First-principles data

With r²SCAN (VASP, relaxed, k points: 6), we obtain for the B dopant occupying Si site 1 in layer 5 of an amorphous Ti0.33(Si,Ge)0.67 contact to Si0.5Ge0.5 (1 Ge and 3 Si nearest neighbors, sample 4) a segregation energy relative to the bulk of -0.302 eV, an electron barrier height shift of 0.900 eV and an excess volume introduced by the dopant of -11.5 Å^3. Calculations on a Σ19(116) grain boundary in Cu, second form, with C in hole 3 and C for its roomy atom with PET-MAD (a learned potential) yield a ΔE_seg per defect of -1.21 eV, a grain boundary formation energy of -0.159 J m⁻² and an excess volume per unit area of 0.588 Å. Calculations on the Al-for-Si substitution at plane 2, site 1 (4-fold coordinated by Si) in a-Ti0.33Si0.67-on-Si contact sample 2 with HSE06 + spin-orbit coupling yield a segregation energy relative to the bulk of -0.45 eV and an electron barrier height shift of 0.152 eV. With HSE06 (CP2K, on a learned potential's structure), we obtain for N hopping along CH2(for O)-Si⁴⁺-CH2(for O) at a Si(110)/SiO2 interface, model A (around 42: Si-O-Si 164° and 121°) at -1.2% strain a reaction energy of the hop of 0.145 eV and a hopping barrier of 3.96 eV. With PET-MAD (a learned potential), we obtain for B migration in charge state +1 along O-Si⁴⁺-O at a thick rough Si(001)/SiO2 interface under -2.0% strain (model C, around site 25, Si-O-Si angles 136° and 142°) a reaction energy of the hop of -0.438 eV and a hopping barrier of 2.78 eV. With a tunnelling model on HSE06 (our DFT code, unrelaxed), we obtain for sample 14 of silicon contacted by amorphous Ti0.50Si0.50 with the Si atom at site 3 of plane 1 (adjacent to 4 Ti and 2 Si) replaced by Se a log₁₀(ρ_c in Ω·cm²) of -9.24. Calculations on O/Al(1 ML)/W(110) with PET-MAD (a learned potential) yield an O chemisorption energy at 1/4 ML of -5.41 eV, a differential E_ad of O (θ from 1/4 to 1/2 ML) of -5.17 eV, a differential adsorption energy of oxygen on going from 1/2 to 1 monolayer of -6.15 eV and a perpendicular O vibrational frequency at 1/4 ML of 359 1/cm. With r²SCAN (VASP, unrelaxed), we obtain for As for Si in plane 4 (site 2, with 4 Si as neighbours) at a contact of amorphous Ti0.50Si0.50 on Si, sample 11 a segregation energy relative to the bulk of -0.334 eV and an electron barrier height shift of -0.464 eV. Calculations on the CF2 + H3Si–NH2 insertion reaction with HSE06 (PySCF) yield a binding energy E_b of the complex of -14.04 kJ mol⁻¹, an energy of the insertion transition state relative to the free reactants of 5.93 kJ mol⁻¹ and an energy of reaction of -179.25 kJ mol⁻¹. Calculations on Al hopping along Si³⁺-O-Si³⁺ at a Si(110)/SiO2 interface, model E (across 21: Si-O-Si 139°) with HSE06 (VASP, on a learned potential's structure, mesh: 2) yield a defect formation energy relative to the atom in c-Si of 3.24 eV and a reaction energy of the hop of 1.55 eV. Calculations on O/Cu(1 ML)/Ni(111) (ε = -2.5%) with PET-MAD (a learned potential) yield an O chemisorption energy at 1/4 ML of -2.30 eV, a differential E_ad of O (θ from 1/4 to 1/2 ML) of -0.684 eV, a differential adsorption energy of oxygen on going from 1/2 to 1 monolayer of 1.11 eV and a perpendicular O vibrational frequency at 1/4 ML of 530 1/cm. With PET-MAD (a learned potential), we obtain for Tl hopping along Si¹⁺-Si¹⁺-O at a Si(110)/SiO2 interface, model A (entry 29: Si-Si 2.38 Å, Si-O-Si 143°) at -1.2% strain a defect formation energy relative to the atom in c-Si of 2.33 eV and a reaction energy of the hop of -1.08 eV. With r2SCAN meta-GGA, we obtain for sample 11 of silicon contacted by amorphous Ti0.50Si0.50 with the Si atom at site 1 of plane 2 (adjacent to 1 Ti and 4 Si) replaced by S an excess volume introduced by the dopant of 6.16 Å^3, an energy change remaining after removal of the dopant of 0.00089 eV and an unsigned residual change in volume following dopant removal of 0.064 Å^3. Calculations on a Σ19(116) GB in Ir with LDA (SIESTA, unrelaxed, basis: double-ζ polarised) yield a grain boundary specific resistivity of 0.5533 fΩ m². Calculations on wide sample 1 of the contact of amorphous Ti0.50Si0.50 on silicon with Si replaced by Sb at plane 5, site 8 (4 Si neighbours) with r²SCAN (VASP, relaxed) yield a segregation energy relative to the bulk of -0.264 eV, an electron barrier height shift of -0.324 eV and an excess volume introduced by the dopant of 3.48 Å^3. With r2SCAN meta-GGA, we obtain for a (10-11) grain boundary in ruthenium with oxygen occupying interstitial position 3 a ΔE_seg per defect of -0.63 eV, a grain boundary formation energy of -0.194 J m⁻², an excess volume per unit area of 0.630 Å and a grain boundary specific resistivity of 0.6641 fΩ m². Calculations on oxygen on Pd(111) at -3% strain with BEEF-vdW (Quantum ESPRESSO, free layers: 2, layers: 4) yield an O chemisorption energy at 1/4 ML of -0.83 eV, a differential E_ad of O (θ from 1/4 to 1/2 ML) of -0.248 eV, a differential adsorption energy of oxygen on going from 1/2 to 1 monolayer of 1.15 eV, a Φ(1/4 ML) − Φ(clean) of 0.61 eV and a perpendicular O vibrational frequency at 1/4 ML of 448 1/cm. Calculations on the W Σ17(530) GB with interstitial B at site 1 with PET-MAD (a learned potential) yield a ΔE_seg per defect of -3.40 eV, a grain boundary formation energy of 0.6 J m⁻² and an excess volume per unit area of 0.412 Å. With PET-MAD (a learned potential), we obtain for P diffusion via the Ge–O–Si⁴⁺ path at a -5.0%-strained Si(111)/SiO2 interface (model A, Ge on a Si³⁺ site, across site 25, ∠Si–O–Si = 142°) a defect formation energy relative to the atom in c-Si of 2.45 eV and a reaction energy of the hop of 1.11 eV. Calculations on Sb substituting for Ge in the amorphous Ti0.50(Si,Ge)0.50 contact film on Si0.5Ge0.5 (site 9 with 4 Ti, 1 Ge and 1 Si neighbors, wide sample 6) with a tunnelling model on r²SCAN (VASP, relaxed, spin orbit: False) yield a log₁₀(ρ_c in Ω·cm²) of -8.81. With PET-MAD (a learned potential), we obtain for the Cu Σ9(114) GB with S segregated to the spacious substitutional site a ΔE_seg per defect of 0.221 eV, a grain boundary formation energy of 0.816 J m⁻² and an excess volume per unit area of 0.752 Å. With CCSD(T) at the basis limit, we obtain for the insertion of AlCl into H3Si-NH2 a binding energy E_b of the complex of 32.84 kJ mol⁻¹, an energy of the insertion transition state relative to the free reactants of 62.34 kJ mol⁻¹ and an energy of reaction of -118.51 kJ mol⁻¹. With PET-MAD (a learned potential), we obtain for a (10-12) grain boundary in Ru with O in hole 2 and S for its tight atom a ΔE_seg per defect of -1.21 eV and an excess volume per unit area of 1.26 Å. Calculations on oxygen on Re(0001) at +1.5% strain with BEEF-vdW (Quantum ESPRESSO) yield an O chemisorption energy at 1/4 ML of -3.67 eV, a differential E_ad of O (θ from 1/4 to 1/2 ML) of -3.61 eV, a Φ(1/4 ML) − Φ(clean) of 0.16 eV and a perpendicular O vibrational frequency at 1/4 ML of 503 1/cm.